Pd-Ag compound PdAg$_2$ (space group Pnma), neutral silver vacancy ($\mathrm{V_{Ag}}$) (site 2 of 2), Pd-rich case, periodic cell with 36 atoms; DFT-r2SCAN; formation energy 0.92 eV
Pb$_2$SSe (101) surface (space group P4/nmm), 12.3 Å thick layer; TASK; ionization energy 4.62 eV
CeSbTe (space group P4/nmm); DFT (LDA) (remark: doubtful: it includes the strain energy of another functional's geometry); formation energy -1.10 eV/atom
Cu$_2$BaGeS$_3$Se (space group P1), neutral sulfur vacancy ($\mathrm{V_{S}}$) (site 3 of 3), 32-site supercell, all Δμ = 0 relative to the elemental phases; DFT-r2SCAN; formation energy 1.82 eV